Computed values

| crystal | case | method | remark | result |
|---|---|---|---|---|
| clean (0001) surface of β-Si3N4 | surface Si atom (bonded to 3 N, and to C of the adsorbate; 0.2 Å below the adsorbate-free surface's top heavy atom) beside intact adsorbed dicobalt hexacarbonyl tert-butylacetylene, at a coverage of 0.67/nm² | r²SCAN+rVV10 | the surface is metastable, as it has a lower form; partly dissociated, with a bond stretched by over 18%; at best metastable, as a reacted form is lower; a bond of the surface opens | distance from Si to its nearest bonded N neighbour 1.75 angstrom; length of the longest silicon–nitrogen bond 1.83 angstrom; substrate–adsorbate bond distance d(Si–C) 1.80 angstrom |
| bare Pd(111) | Si atom (bonded to 2 N and 2 C) of intact adsorbed SiMe2(NMe2)2, coverage 0.95 per nm² | r²SCAN+rVV10 | - | distance from Si to its nearest bonded N neighbour 1.79 angstrom; length of the longest silicon–nitrogen bond 1.80 angstrom; distance from Si to its nearest bonded C neighbour 1.85 angstrom; length of the longest silicon–carbon bond 1.87 angstrom; vertical position with respect to the top non-H surface atom prior to adsorption 3.2 angstrom |